Simulation summary

rev-vdW-DF2 run on bare rutile GeO2(110), ordered monolayer of the phosphonic acid C8H19O3P (R-PO(OH)2 → RPO3H* + H*, R = octyl, H* on a surface anion) (remark: not checked against measurements; sensitive to the slab's thickness; a small difference, which magnifies errors; at one density or more, not every molecule is bonded to the surface; at one density or more, a proton has passed between the heads, so the equation gives their average form) finished: reaction energy per additional molecule as coverage goes from 3.74 to 4.20 nm⁻² (negative if favourable) = -1.9 eV
optB88-vdW on rev-vdW-DF2 geometries run on adsorbate-free Ir(111) surface, ordered monolayer of the carboxylic acid C7H5F9O2 (R-COOH → RCOO* + ½ H2, R = 1H,1H,2H,2H-perfluorohexyl) (remark: not checked against measurements; a thicker slab probably binds a little more strongly; a small difference, which magnifies errors) finished: reaction energy per additional molecule as coverage goes from 2.24 to 2.62 nm⁻² (negative if favourable) = -1.9 eV, reaction energy per additional molecule as coverage goes from 2.62 to 3.14 nm⁻² (negative if favourable) = -1.6 eV
BEEF-vdW on rev-vdW-DF2 geometries run on adsorbate-free W(110) surface, ordered monolayer of the carboxylic acid C12H24O3 (R-COOH → RCOO* + ½ H2, R = 11-hydroxyundecyl) (remark: not checked against measurements; a small difference, which magnifies errors; at one density or more, a carboxylate has bent over, and binds through its carbon too) finished: reaction energy per additional molecule as coverage goes from 4.04 to 4.72 nm⁻² (negative if favourable) = -2.0 eV
BEEF-vdW on rev-vdW-DF2 geometries run on bare tetragonal SrTiO3(001), TiO2-ended, ordered monolayer of the amine C12H27N (R-NH2 → RNH2*, R = dodecyl) (remark: not checked against measurements; a small difference, which magnifies errors) finished: reaction energy per additional molecule as coverage goes from 3.30 to 4.95 nm⁻² (negative if favourable) = -1.3 eV
optB88-vdW on rev-vdW-DF2 geometries run on clean (001) surface of monoclinic ZrO2, ordered monolayer of the thiol C18H38S (R-SH → RS* + H*, R = octadecyl, H* on a surface anion) (remark: not checked against measurements; the surface may rebuild to a lower form; a small difference, which magnifies errors; at one density or more, includes a rearrangement of the surface) finished: reaction energy per additional molecule as coverage goes from 2.48 to 3.73 nm⁻² (negative if favourable) = -3.7 eV
rev-vdW-DF2 run on bare (1-102)-oriented α-Al2O3 substrate, ordered monolayer of the sulfonic acid C6H6O3S (R-SO3H → RSO3* + H*, R = phenyl, H* on a surface anion) (remark: not checked against measurements; a small difference, which magnifies errors) finished: reaction energy per additional molecule as coverage goes from 2.74 to 4.11 nm⁻² (negative if favourable) = -3.6 eV
r2SCAN+rVV10 on rev-vdW-DF2 geometries run on unfunctionalized TiC(100), ordered monolayer of the thiol C12H26S (R-SH → RS* + ½ H2, R = dodecyl) (remark: not checked against measurements; a small difference, which magnifies errors) finished: reaction energy per additional molecule as coverage goes from 3.57 to 4.29 nm⁻² (negative if favourable) = -0.5 eV, reaction energy per additional molecule as coverage goes from 4.29 to 5.36 nm⁻² (negative if favourable) = -1.3 eV
r2SCAN+rVV10 on rev-vdW-DF2 geometries run on bare Ru(0001), ordered monolayer of the phosphonic acid C18H39O3P (R-PO(OH)2 → RPO3* + H2, R = octadecyl) (remark: not checked against measurements; a small difference, which magnifies errors) finished: reaction energy per additional molecule as coverage goes from 3.17 to 3.97 nm⁻² (negative if favourable) = -4.2 eV, reaction energy per additional molecule as coverage goes from 3.97 to 4.54 nm⁻² (negative if favourable) = -4.0 eV
r2SCAN+rVV10 on rev-vdW-DF2 geometries run on bare Cu(100), ordered monolayer of the amine C10H6F17N (R-NH2 → RNH2*, R = 1H,1H,2H,2H-perfluorodecyl) (remark: not checked against measurements; a small difference, which magnifies errors) finished: reaction energy per additional molecule as coverage goes from 2.25 to 2.63 nm⁻² (negative if favourable) = -1.7 eV, reaction energy per additional molecule as coverage goes from 2.63 to 3.16 nm⁻² (negative if favourable) = -1.8 eV
BEEF-vdW on rev-vdW-DF2 geometries run on bare rutile TiO2(110), ordered monolayer of the phosphonic acid C11H26NO3P (R-PO(OH)2 → RPO3H* + H*, R = 11-aminoundecyl, H* on a surface anion) (remark: not checked against measurements; sensitive to the slab's thickness; a small difference, which magnifies errors; at one density or more, not every molecule is bonded to the surface; at one density or more, protons moved, so the layer isn't quite the equation's product) finished: reaction energy per additional molecule as coverage goes from 3.49 to 5.23 nm⁻² (negative if favourable) = -0.8 eV
optB88-vdW on rev-vdW-DF2 geometries run on bare CoSi2(111), ending in a Si-Co-Si trilayer, ordered monolayer of the amine C6H7N (R-NH2 → RNH2*, R = phenyl) (remark: not checked against measurements; a small difference, which magnifies errors; at one density or more, not every molecule is bonded to the surface) finished: reaction energy per additional molecule as coverage goes from 3.28 to 4.10 nm⁻² (negative if favourable) = -0.6 eV
optB88-vdW on rev-vdW-DF2 geometries run on bare MgO(100), ordered monolayer of the phosphonic acid C12H27O3P (R-PO(OH)2 → RPO3H* + H*, R = dodecyl, H* on a surface anion) (remark: not checked against measurements; a small difference, which magnifies errors) finished: reaction energy per additional molecule as coverage goes from 3.25 to 3.79 nm⁻² (negative if favourable) = -4.0 eV
r2SCAN+rVV10 on rev-vdW-DF2 geometries run on bare rutile SnO2(110), ordered monolayer of the phosphonic acid C6H6F9O3P (R-PO(OH)2 → RPO3H* + H*, R = 1H,1H,2H,2H-perfluorohexyl, H* on a surface anion) (remark: not checked against measurements; sensitive to the slab's thickness; a small difference, which magnifies errors; at one density or more, protons moved, so the layer isn't quite the equation's product) finished: reaction energy per additional molecule as coverage goes from 1.86 to 2.33 nm⁻² (negative if favourable) = -4.2 eV
BEEF-vdW on rev-vdW-DF2 geometries run on unfunctionalized TiN(100), ordered monolayer of the phosphonic acid C6H6F9O3P (R-PO(OH)2 → RPO3H* + ½ H2, R = 1H,1H,2H,2H-perfluorohexyl) (remark: not checked against measurements; a small difference, which magnifies errors) finished: reaction energy per additional molecule as coverage goes from 2.80 to 3.20 nm⁻² (negative if favourable) = -4.7 eV, reaction energy per additional molecule as coverage goes from 3.20 to 3.74 nm⁻² (negative if favourable) = -3.6 eV
r2SCAN+rVV10 on rev-vdW-DF2 geometries run on uncoated wurtzite-phase ZnO (10-10), ordered monolayer of the alcohol C12H26O (R-OH → RO* + H*, R = dodecyl, H* on a surface anion) (remark: not checked against measurements; a small difference, which magnifies errors; at one density or more, protons moved, so the layer isn't quite the equation's product) finished: reaction energy per additional molecule as coverage goes from 2.98 to 3.98 nm⁻² (negative if favourable) = -2.4 eV, reaction energy per additional molecule as coverage goes from 3.98 to 4.47 nm⁻² (negative if favourable) = -2.0 eV
BEEF-vdW on rev-vdW-DF2 geometries run on unfunctionalized RuO2(110), ordered monolayer of the phosphonic acid C8H19O3P (R-PO(OH)2 → RPO3H* + H*, R = octyl, H* on a surface anion) (remark: not checked against measurements; r2SCAN+rVV10's magnetism here may be an artefact; a small difference, which magnifies errors; at one density or more, without spin, though the layer may be magnetic) finished: reaction energy per additional molecule as coverage goes from 2.55 to 3.40 nm⁻² (negative if favourable) = -1.2 eV
BEEF-vdW on rev-vdW-DF2 geometries run on clean hexagonal La2O3(0001) slab, ordered monolayer of the sulfonic acid C10H5F17O3S (R-SO3H → RSO3* + H*, R = 1H,1H,2H,2H-perfluorodecyl, H* on a surface anion) (remark: not checked against measurements; a small difference, which magnifies errors; at one density or more, includes a rearrangement of the surface) finished: reaction energy per additional molecule as coverage goes from 2.49 to 2.99 nm⁻² (negative if favourable) = -2.8 eV, reaction energy per additional molecule as coverage goes from 2.99 to 3.74 nm⁻² (negative if favourable) = -3.2 eV
rev-vdW-DF2 run on adsorbate-free Rh(111) surface, ordered monolayer of the phosphonic acid C11H23O3P (R-PO(OH)2 → RPO3H* + ½ H2, R = undec-10-enyl) (remark: not checked against measurements; a small difference, which magnifies errors) finished: reaction energy per additional molecule as coverage goes from 3.22 to 4.02 nm⁻² (negative if favourable) = -2.4 eV, reaction energy per additional molecule as coverage goes from 4.02 to 4.60 nm⁻² (negative if favourable) = -1.8 eV
BEEF-vdW on rev-vdW-DF2 geometries run on adsorbate-free Ag(111) surface, ordered monolayer of the alkyne C12H5F17 (R-C≡CH → RCC* + ½ H2, R = 1H,1H,2H,2H-perfluorodecyl) (remark: not checked against measurements; a small difference, which magnifies errors) finished: reaction energy per additional molecule as coverage goes from 2.32 to 2.78 nm⁻² (negative if favourable) = -0.8 eV, reaction energy per additional molecule as coverage goes from 2.78 to 3.47 nm⁻² (negative if favourable) = -0.8 eV
optB88-vdW on rev-vdW-DF2 geometries run on unfunctionalized GaN(10-10), ordered monolayer of the thiol C7H8S (R-SH → RS* + H*, R = benzyl, H* on a surface anion) (remark: not checked against measurements; a small difference, which magnifies errors) finished: reaction energy per additional molecule as coverage goes from 2.43 to 3.04 nm⁻² (negative if favourable) = -2.9 eV, reaction energy per additional molecule as coverage goes from 3.04 to 4.06 nm⁻² (negative if favourable) = -3.4 eV
rev-vdW-DF2 run on adsorbate-free Au(111) surface, ordered monolayer of the carboxylic acid C7H6O2 (R-COOH → RCOO* + ½ H2, R = phenyl) (remark: not checked against measurements; without the herringbone reconstruction; a small difference, which magnifies errors) finished: reaction energy per additional molecule as coverage goes from 3.43 to 3.92 nm⁻² (negative if favourable) = -0.6 eV, reaction energy per additional molecule as coverage goes from 3.92 to 4.58 nm⁻² (negative if favourable) = -0.8 eV
rev-vdW-DF2 run on bare ZrN(100), ordered monolayer of the thiol C18H38S (R-SH → RS* + ½ H2, R = octadecyl) (remark: not checked against measurements; a small difference, which magnifies errors) finished: reaction energy per additional molecule as coverage goes from 3.18 to 3.82 nm⁻² (negative if favourable) = -3.8 eV, reaction energy per additional molecule as coverage goes from 3.82 to 4.77 nm⁻² (negative if favourable) = -2.8 eV
optB88-vdW on rev-vdW-DF2 geometries run on bare β-Ga2O3(010), ordered monolayer of C6H6O (R-OH → RO* + H*, R = phenyl, H* on a surface anion) (remark: not checked against measurements; the uncoated surface has a lower, rebuilt form; a small difference, which magnifies errors; at one density or more, includes a rearrangement of the surface) finished: reaction energy per additional molecule as coverage goes from 1.46 to 2.91 nm⁻² (negative if favourable) = -2.1 eV
BEEF-vdW on rev-vdW-DF2 geometries run on unfunctionalized AlN(10-10), ordered monolayer of the thiol C12H10S (R-SH → RS* + H*, R = biphenyl-4-yl, H* on a surface anion) (remark: not checked against measurements; a small difference, which magnifies errors) finished: reaction energy per additional molecule as coverage goes from 2.59 to 3.24 nm⁻² (negative if favourable) = -4.0 eV, reaction energy per additional molecule as coverage goes from 3.24 to 4.32 nm⁻² (negative if favourable) = -2.3 eV